Calculated properties

[HSE06 on r2SCAN+rVV10 geometries] non-centrosymmetric orthorhombic HfO2 (Pca2_1) with a cation-site Al fraction of 12.5%, a compensating O-site vacancy fraction of 3.12% and the dopants filling neighbouring cation sheets one at a time perpendicular to the a direction, stress-free, Hf28Al4O62 cell, uniform polarization reversal through the tetragonal structure (remark: not checked against measurements; the tetragonal structure is distorted): polarization reversal barrier = 46.5 meV per formula unit
[LAK on r2SCAN geometries] amorphous In-Ga-Zn oxide (In:Ga:Zn = 5:1:3), O atom (bonded to 3 In and 1 Zn; 1.74 Å from the defect) at an O vacancy (charge 0; the missing O was bonded to 4 In; nearest metals In at 1.7 Å, In at 1.9 Å, In at 2.1 Å, In at 2.6 Å and Zn at 3.2 Å) (remark: such values missed their lab check; a learned potential made the glass; it may ionize in a larger cell; the sign means little, as η is near 1): oxygen-17 quadrupolar coupling C_Q = -2.58 MHz
[HSE06] monoclinic HfO2, Nb-vacancy pair (Nb_Hf–V_O), on the O site with 3 Hf neighbours at a mean 2.08 Å, net spin 1 μB at charge +2 and 0 μB at charge +1 (remark: a lower electronic state was found; such barriers missed their lab check, and real ones can be far lower): classical barrier for electron capture at charge state +2 (configuration-coordinate diagram) = 0.38 eV, Marcus barrier for electron capture in charge state +2 = 0.34 eV
[ωB97X-D3(BJ)] gaseous B(allyl)Me2, name: (allyl)dimethylborane: energy of zero-point vibrations = 4.020 eV
[ωB97M-V/SMD//B3LYP-D4] first intermediate in the aqueous cleavage of the B-O bond of B(OH)2-OSi(OH)3 (a cluster model of borosilicate glass) by water (helped by acetic acid), 3 further explicit waters, etchant at 1 mol/L, associative path; at this point: adduct: Wiberg bond index (WBI) for the B-O bond to the departing group = 0.77, q_IAO(central B) = 0.89 e, IAO charge on the leaving O = -0.88 e
[ωB97M-V/SMD//B3LYP-D4] aqueous oxidation of the Si-Si bond of SiH3-SiH3 (a cluster model of silicon) by H2O2 with NH3, 3 further explicit waters, etchant at 1 mol/L, its parts already together, an alternative to the lowest path found, multistep oxidation (remark: this method missed its lab check): ΔG‡ at 25 °C (maximum rise in G from the reactants or any prior minimum) = 89.7 kJ/mol
[transition-state theory on HSE06-D3(BJ)//r2SCAN+rVV10] amorphous SiO2 surface with an OH density of 4.1 nm⁻², reaction O-H* + SiCl4 → O-SiCl3* + HCl, 1.45 nm² cell, gas at 10 Pa (remark: r2SCAN+rVV10 missed its lab check on sticking probabilities; one patch of a glass that a learned potential made; the slab has a lower form): decadic logarithm of the reverse reaction rate constant, k in s⁻¹, at 250 °C = -0.6, log10 of the reactive sticking probability at 250 °C = -10.0
[PBEsol ΔSCF on r2SCAN+rVV10 geometries] Al2O3(0001) (α phase, clean surface), Ti atom (bonded to 4 Cl, and to 3 O of the surface) of intact adsorbed TiCl4, coverage 0.73 per nm² (remark: its lab check passed, but had no case like this; partly dissociated, with a bond stretched by over 18%; its calibration, in a metal, may not carry over; less sure, as electrons probably drifted into a level that the hole pulls down; less sure for a transition metal in a compound): Ti 2p3/2 XPS binding energy referred to the vacuum level of the surface before adsorption and calibrated to a single measured peak = 462.98 eV
[LAK] half-Heusler BiNiMg (remark: not checked against measurements): ballistic conductance per unit area across the (001) plane = 0.667 ×10¹⁵ S/m², ballistic conductance per unit area across the (110) plane = 0.655 ×10¹⁵ S/m², ballistic conductance per unit area across the (111) plane = 0.684 ×10¹⁵ S/m², orientation-averaged ballistic conductance per unit area = 0.669 ×10¹⁵ S/m²
[r2SCAN + Boltzmann transport with a constant mean free path] Rh6SrAs4 (P-6m2, no. 187), r2SCAN structure (remark: this method missed its lab check; a component's sign depends on the scattering that is assumed; the bands' parts of the mean Hall coefficient nearly cancel, so unequal scattering could change even its sign): weak-field ordinary Hall coefficient at 295 K with the magnetic field along the a axis = -1.31 ×10⁻¹⁰ m³/C, normal Hall coefficient at 295 K in a weak magnetic field parallel to c (negative for n-type conduction) = -0.176 ×10⁻¹⁰ m³/C, ordinary R_H at 295 K (low-field limit, directional average, negative if electron-like) = -0.935 ×10⁻¹⁰ m³/C
[PBEsol] Hf0.5Zr0.5O2:C (Pca2₁, C on 6.25% of cation sites), stress-free, one quasi-random Hf15Zr15C2O64 cell, single domain, axis 1 the long one and 3 along the polarization as counted from fluorite (remark: not checked against measurements): piezoelectric tensor element e33 = -0.73 C m⁻², piezoelectric tensor element e31 = -1.22 C m⁻², piezoelectric tensor element e32 = -1.13 C m⁻², piezoelectric tensor element e15 = -0.20 C m⁻², piezoelectric tensor element e24 = 0.53 C m⁻²
[scalar-relativistic LDA] zirconium–thallium neutral-atom pair in isolation, lowest electronic state found, head-on collision, by centre-of-mass energy (remark: not checked against measurements; lacks spin-orbit coupling, which matters here): minimum interatomic separation R_min in a collision at 1 eV = 2.122 Å, minimum interatomic separation R_min in a collision at 3 eV = 2.000 Å, minimum interatomic separation R_min in a collision at 10 eV = 1.791 Å, minimum interatomic separation R_min in a collision at 30 eV = 1.539 Å, minimum interatomic separation R_min in a collision at 100 eV = 1.237 Å